We ran GGA-PBEsol on SnS2 (space group Pbcn) and found that its lowest optical phonon frequency at Γ (imaginary shown as negative) is 40.91 cm⁻¹.

When CsAgPo (space group P4/nmm) (+2% biaxial strain in the (001) plane) is calculated with CAM-B3LYP+SOC, the lowest optical phonon frequency at Γ (imaginary shown as negative) is 25.40 cm⁻¹.

We ran r2SCAN+D3(BJ)-ATM on Sr2GeO4 (space group P21/m) and found that its lowest optical phonon frequency at Γ (imaginary shown as negative) is -28.48 cm⁻¹, its ε_∞ (isotropic average) is 3.093 and its directionally averaged long-wavelength refractive index is 1.759.

We ran B3LYP on PbGaAlSe4 (space group P4/nbm) (with the lattice vectors of PbGaAlS4) and found that its lowest optical phonon frequency at Γ (imaginary shown as negative) is 21.53 cm⁻¹.